{"formula": "GaSe2", "sg": "P-1", "case": "sheet, 2 layers", "xc": "TPSS", "ionization potential [eV]": 4.69}